r2SCAN+rVV10 run on a-InGaZnO4 (6.9 OH/nm²), band of the Zn-O stretch of O bonded to Ga, In and Zn (mixed with the In-O stretch of O bonded to Ga, In and Zn; skeletal bend at Ga bonded to five O; one mode per cell) at the reacting site after the step O-H* + ZnEt2 → O-ZnEt* + C2H6, 1.2 nm² surface cell (remark: one small patch, and a learned potential made the glass; the product may have lower forms) finished: mean length of the stretching bonds = 1.874 Å
r2SCAN run on amorphous In-Zn-O with In:Zn = 2:1, In atom (with a share of the trapped electrons; neighbours O at 2.18, 2.19, 2.24 and 2.33 Å; nearest metal In at 3.14 Å; 2.86 Å from the defect) at interstitial H (charge -1; as a hydroxyl; nearest metals Zn at 2.3 Å, In at 2.5 Å, In at 2.7 Å, In at 2.8 Å and In at 2.9 Å) (remark: not checked against measurements; a learned potential made the glass; it may ionize in a larger cell; metals trap two of the electrons, and in HSE06 such forms are almost never as stable as charge +1; without the cell's charged background, about 0.2 eV higher per unit of positive charge; with the core hole its sign may differ) finished: initial-state In 1s binding-energy shift (relative to its element's mean in the defect-free film) = 0.57 eV, initial-state In 1s binding-energy shift (relative to the same atom without the defect) = 0.15 eV
r2SCAN+rVV10 run on OH-terminated m-ZrO2(-111) (4.5 bridging OH nm⁻²), surface Zr atom (bonded to 6 O, and to O of the adsorbate; 1.5 Å below the adsorbate-free surface's top heavy atom) beside intact adsorbed EtCOOH, adsorbate coverage of 0.75 per nm² (remark: at best metastable, as a reacted form is lower; a bond of the surface opens) finished: shortest bond length Zr-O = 2.09 Å, longest bond length Zr-O = 2.29 Å, bond length Zr-O (to the adsorbate) = 2.22 Å
r2SCAN run on amorphous In-Zn-O with In:Zn = 5:1, O atom (bonded to 4 In at 2.07 to 2.46 Å), undefected host, quenched structure no. 7 (remark: such values missed their lab check; a learned potential made the glass) finished: quadrupole coupling C_Q of ¹⁷O = 3.37 MHz, field-gradient asymmetry η = 0.28
r2SCAN+rVV10 run on Cl-covered Ta(110) at a coverage of 13.0 Cl atoms/nm², starting from the clean surface, reaction Cl(g) → Cl(surface), 0.92 nm² supercell (remark: this method missed its lab check) finished: mean reaction energy (from zero up to this coverage) = -4.24 eV
r2SCAN ΔSCF on r2SCAN+rVV10 geometries run on bare Cu(111) surface, C atom (bonded to H and 2 C; one of 2 alike) of intact adsorbed ScCp3, adsorbate coverage of 1.14 per nm² (remark: not checked against measurements; partly dissociated, with a bond stretched by over 18%) finished: core-level C 1s binding-energy shift (relative to C bonded to H, 2 C and Sc in gaseous ScCp3, after adding the adsorbate-free surface's work function) = -0.53 eV, initial-state part of the C 1s shift (relative to C bonded to H, 2 C and Sc in gaseous ScCp3, after adding the adsorbate-free surface's work function) = 1.85 eV, final-state (screening) part of the C 1s shift (relative to C bonded to H, 2 C and Sc in gaseous ScCp3, after adding the adsorbate-free surface's work function) = -2.38 eV
collision-limit rate theory on PW6B95-D3(BJ)//ωB97X-D3(BJ) run on abstraction reaction SiH(CH3)3 + Br → Si(CH3)3 + HBr in the gas phase (remark: no saddle was found, and the real rate may be far lower) finished: log10 of an upper bound on the rate constant in cm³ molecule⁻¹ s⁻¹ (100 °C, high-pressure limit) = -11.7, log10 of an upper bound on the rate constant in cm³ molecule⁻¹ s⁻¹ (200 °C, high-pressure limit) = -10.9, log10 of an upper bound on the rate constant in cm³ molecule⁻¹ s⁻¹ (300 °C, high-pressure limit) = -10.4, log10 of an upper bound on the rate constant in cm³ molecule⁻¹ s⁻¹ (400 °C, high-pressure limit) = -10.0
r2SCAN run on H interstitial in amorphous In-La-O (In:La = 5:1), E_F at the CBM, referenced to ½H2 (remark: a learned potential made the glass; not checked against measurements) finished: standard deviation over sites of the formation energy (charge +1) = 0.27 eV, standard deviation over sites of the formation energy (charge -1, counting only the hydride at -1) = 0.37 eV
r2SCAN run on amorphous Ga-Zn-O with Ga:Zn = 1:2, O atom (bonded to 1 Ga and 3 Zn; 3.81 Å from the defect) at an O vacancy holding one H (charge +1; as H on metal; the missing O was bonded to 1 Ga and 3 Zn; nearest metals Zn at 1.7 Å, Zn at 2.3 Å, Zn at 2.5 Å, Zn at 2.6 Å and Ga at 3.3 Å) (remark: not checked against measurements; a learned potential made the glass; includes a lasting rearrangement of the glass; without the cell's charged background, about 0.2 eV higher per unit of positive charge; with the core hole its sign may differ) finished: initial-state O 1s binding-energy shift (relative to its element's mean in the defect-free film) = 0.54 eV, initial-state O 1s binding-energy shift (relative to the same atom without the defect) = 0.27 eV
r2SCAN run on h-BN (P63/mmc), B on N's site next to C on N's site, at the measured lattice, charge +1 finished: Bader charge of B (one atom 0.8 Å from the defect's centre) = -0.12 e, Bader charge of B (one atom 1.3 Å from the defect's centre) = 1.61 e, Bader charge of B (one atom 1.9 Å from the defect's centre) = 2.16 e, Bader charge of B (one atom 2.0 Å from the defect's centre) = 1.95 e, Bader charge of N (one atom 2.3 Å from the defect's centre) = -2.22 e, Bader charge of B (one atom 2.5 Å from the defect's centre) = 2.10 e
CCSD(T)//ωB97X-D3(BJ) run on gas-phase ion-pair formation e⁻ + InMe2(SiCl3) → InMe2⁺ + SiCl3⁻ + e⁻ (remark: not checked against measurements) finished: thermochemical threshold energy at 0 K = 5.78 eV
r2SCAN+rVV10//rev-vdW-DF2 run on (CH3)3CNH2* decomposition to CH3C(CH2)(CH3)NH2* and H* on the (110) face of molybdenum carrying 2.3 acetylacetonate groups per square nanometer, 1.75 nm² cell, acac: acetylacetonate (remark: the same calculation in rev-vdW-DF2 missed its lab check on clean surfaces' barriers; the layer has a lower arrangement that the search missed; the clean surface's cell may differ in width) finished: energy of the transition state less that on the clean surface, both relative to the gas = 0.55 eV
RPBE on r2SCAN geometries run on P on Ti's site in amorphous TiSi, mean over sites (remark: not checked against measurements; a learned potential made the glass; other atoms move most in some hops; some hops don't start from their lowest state; sites were chosen for an easy hop of the host's atom) finished: barrier to hop into a neighbouring Ti vacancy = 0.34 eV
DD-PBE0 on HSE06 geometries run on alpha-GaN, Tc on the Ga site, charge +1, spin 1/2, about Cs symmetry, nucleus: Tc with 4 N at 1.92 to 2.01 Å, part of the defect and with the most spin finished: net spin on the atom (in its Voronoi cell) = 0.773 electrons
rev-vdW-DF2 run on reaction Al(N(CH3)2)3* → Al(N(CH3)2)2* + N(CH3)2* on Al/Cu-terminated η2-CuAl(001) (axes b < c < a) (remark: this method missed its lab check) finished: activation barrier from the adsorbed reactant = 0.92 eV, energy of the transition state relative to the gas-phase reactant = -2.10 eV
ωB97M-V/SMD//B3LYP-D4 run on reaction Si(OH)3-Si(SiH3)3 + F⁻ (Si-Si cleavage, aqueous, Si cluster model), 3 extra explicit H2O, [etchant] = 1 M, associative pathway (remark: this method missed its lab check) finished: Gibbs energy barrier at 25 °C (largest rise from the reactants or any minimum reached first) = 40.8 kJ/mol, log10 of the Eyring rate per bond in s⁻¹ (25 °C, 1 mol/L of etchant) = 5.6, log10 of the second-order Eyring rate constant per bond in L mol⁻¹ s⁻¹ (25 °C, dilute limit) = 5.6
r2SCAN on HSE06 geometries run on cubic diamond (C), Mg–Sn defect pair (Mg_C–Sn_C), +2 charge state, spin-1, near-C_3v symmetry (remark: such values missed their lab check; probably depends on the cell's size; not corrected for spin contamination) finished: zero-field splitting D (spin-spin part only) = 738 MHz, size of the zero-field splitting E (spin-spin part only) = 0.00 MHz
PBEsol on HSE06 geometries run on rutile GeO2 (P42/mnm), Si on Ge's site next to a vacancy of Ge, charge -2, spin 1, about C1 symmetry, nucleus: O with 1 Si at 1.80 Å and 1 Ge at 1.93 Å, 4.16 Å from the atom with the most spin (remark: the sign means little, as η is near 1) finished: quadrupole coupling eQVzz/h of ¹⁷O = -8.14 MHz
rev-vdW-DF2 on r2SCAN+rVV10 geometries run on amorphous phase of HfSiO4, reaction Hf-O + H2S → Hf-SH + H-O of one molecule with one Hf-O bond, for one representative 2.06 Å Hf–O bond, attacked Hf coordinated by 6 O, leaving O by 3 Hf, at 111° and 115° to the breaking bond (remark: not checked against measurements; a learned potential made the glass; other bonds change too; the search is unsure in glasses with a metal) finished: energy of the molecule beside the bond before it reacts (relative to the free gas and the empty glass) = 0.94 eV
HISS + one-dimensional multiphonon theory with HSE06 coupling run on β-Ga2O3, Br on the O site, O site with 3 Ga ligands, mean bond length 1.91 Å, net spin moment 0 μB when the charge is +3 and 1 μB when it is +2 (remark: one charge is never the lowest (negative U); one vibration describes it poorly; from an extrapolated curve; other routes probably dominate; such values missed their lab check badly, and real capture can be far faster) finished: direct multiphonon capture cross-section at 300 K (electron capture at charge +3) = 7.7e-16 cm²
binary-encounter-Bethe (BEB) theory on G0W0 levels//ωB97X-D3(BJ) run on gaseous BMe2Cl, name: chlorodimethylborane (remark: this method missed its lab check) finished: peak total electron-impact ionization cross section = 11.6 Å²
CCSD(T)//ωB97X-D3(BJ) run on gas-phase dissociative ionization e⁻ + P(NMe2)3 → P(NMe2)2⁺ + NMe2 + 2 e⁻ (remark: not checked against measurements) finished: thermochemical threshold energy at 0 K = 8.44 eV
HISS run on zinc-blende CdTe (F-43m), Ni on Cd's site, net spin 2 μB at charge 0 and 1 μB at charge -1 (remark: such values missed their lab check) finished: relaxation energy (charge 0, from the geometry of charge -1) = 0.17 eV, Huang Rhys factor (charge 0, from the geometry of charge -1) = 15, effective phonon energy (charge 0, along the 0/-1 configuration coordinate) = 10 meV, relaxation energy (charge -1, from the geometry of charge 0) = 0.17 eV, Huang Rhys factor (charge -1, from the geometry of charge 0) = 14, effective phonon energy (charge -1, along the 0/-1 configuration coordinate) = 10 meV
LAK on r2SCAN geometries run on amorphous In-Ga-Zn-O (In:Ga:Zn = 2:3:1), Ga atom (bonded to 5 O; 2.92 Å from the defect) at an O vacancy holding one H (charge -1; as H on metal; the missing O was bonded to 2 In, 1 Ga and 1 Zn; nearest metals In at 1.7 Å, Zn at 2.2 Å, Ga at 2.3 Å, In at 3.1 Å and Ga at 3.4 Å) (remark: such values missed their lab check; a learned potential made the glass; it may ionize in a larger cell; metals trap two of the electrons, and in HSE06 such forms are almost never as stable as charge +1) finished: quadrupole coupling C_Q of ⁷¹Ga = 11.9 MHz